rSCAN predicts that a 2D form of GaTe (-0.75% uniaxial strain along a shortest lattice vector) has an ionization potential of 5.61 eV.